First-principles data

palladium, (001) biaxial strain, ε = +1% | PET-OMAD-S (machine-learned potential) | E_strain: 0.607 meV/atom | mean in-plane stress (negative in compression): 0.698 GPa